{"formula": "aqueous conversion of [Mn(C3H2O4)(OH)(H2O)4]⁻ (octahedral, sextet, ligand bound by 1 carboxyl O) to [Mn(C3H2O4)(OH)(H2O)3]⁻ (trigonal bipyramidal, sextet, ligand bound by 1 carboxyl O)", "case": "balanced by liquid water; ligand, in any protonation state: malonate", "xc": "ωB97M-V/SMD//B3LYP-D4 with 12 explicit outer waters and a learned potential's vibrations", "remark": "not checked against measurements; unsure by about 10 kJ/mol", "standard Gibbs energy change at 25 °C [kJ/mol]": 15.0}
{"formula": "aqueous conversion of [MoO(C2H4NO2)(OH)2(H2O)] (distorted octahedral, doublet, ligand bound by 1 amine N and 1 carboxyl O) to [MoO(C2H5NO2)(OH)3] (trigonal bipyramidal, doublet, ligand bound by 1 carboxyl O, protonated at amine N)", "case": "balanced by liquid water; ligand, in any protonation state: glycinate", "xc": "LC-ωPBE-D3(BJ)/SMD//B3LYP-D4 with no outer waters", "remark": "not checked against measurements", "standard Gibbs energy change at 25 °C [kJ/mol]": -0.4}
{"formula": "aqueous conversion of [ScBr(H2O)5]²⁺ (octahedral, singlet) to [ScBr(H2O)6]²⁺ (pentagonal bipyramidal, singlet)", "case": "liquid water as the balancing species", "xc": "PBE0-D3(BJ)/SMD//B3LYP-D4 with no outer waters", "remark": "not checked against measurements", "standard Gibbs energy change at 25 °C [kJ/mol]": 14.4}
{"formula": "aqueous conversion of [Ba(C4H4O6)(OH)(H2O)5]⁻ (distorted dodecahedral, singlet, ligand bound by 2 carboxyl O, protonated at alcohol O ×2) to [Ba(C4H4O6)(OH)(H2O)4]⁻ (capped trigonal prismatic, singlet, ligand bound by 2 carboxyl O, protonated at alcohol O ×2)", "case": "balanced by liquid water; ligand, in any protonation state: L-tartrate", "xc": "PBE0-D3(BJ)/SMD//B3LYP-D4 with no outer waters", "remark": "not checked against measurements", "standard Gibbs energy change at 25 °C [kJ/mol]": 1.4}
{"formula": "aqueous conversion of [Mn(C3H4N2)2(H2O)4]²⁺ (octahedral, sextet, ligand bound by 2 ring N, protonated at ring N ×2) to [Mn(C3H4N2)2(H2O)5]²⁺ (pentagonal bipyramidal, sextet, ligand bound by 2 ring N, protonated at ring N ×2)", "case": "balanced by liquid water; ligand, in any protonation state: imidazole", "xc": "PBE0-D3(BJ)/SMD//B3LYP-D4 with no outer waters", "remark": "not checked against measurements", "standard Gibbs energy change at 25 °C [kJ/mol]": 24.4}
{"formula": "the aqueous conversion of [Fe(C7H4O3)(H2O)4]⁺ (octahedral, sextet, ligand bound by 1 carboxyl O and 1 phenolic O) to [Fe(C7H5O3)(OH)(H2O)3]⁺ (octahedral, sextet, ligand bound by 2 carboxyl O, protonated at phenolic O)", "case": "balanced by liquid water; ligand, in any protonation state: salicylate", "xc": "LC-ωPBE-D3(BJ)/SMD//B3LYP-D4 with no outer waters", "remark": "not checked against measurements", "standard Gibbs energy change at 25 °C [kJ/mol]": 14.1}
{"formula": "aqueous conversion of [Mg(C4H5O6)(H2O)5]⁺ (octahedral, singlet, ligand bound by 1 carboxyl O, protonated at alcohol O ×2 and carboxyl O) to [Mg(C4H5O6)(H2O)4]⁺ (octahedral, singlet, ligand bound by 1 alcohol OH and 1 carboxyl O, protonated at alcohol O, carboxyl O and coordinated alcohol O)", "case": "balanced by liquid water; ligand, in any protonation state: L-tartrate", "xc": "ωB97M-V/SMD//B3LYP-D4 with no outer waters", "remark": "not checked against measurements", "standard Gibbs energy change at 25 °C [kJ/mol]": -0.6}
{"formula": "the aqueous conversion of [Cd(C2H7NO)(OH)(H2O)4]⁺ (octahedral, singlet, ligand bound by 1 amine N, protonated at alcohol O) to [Cd(C2H7NO)(OH)(H2O)]⁺ (tetrahedral, singlet, ligand bound by 1 alcohol OH and 1 amine N, protonated at coordinated alcohol O)", "case": "balanced by liquid water; ligand, in any protonation state: ethanolamine", "xc": "PBE0-D3(BJ)/SMD//B3LYP-D4 with no outer waters", "remark": "not checked against measurements", "standard Gibbs energy change at 25 °C [kJ/mol]": -11.5}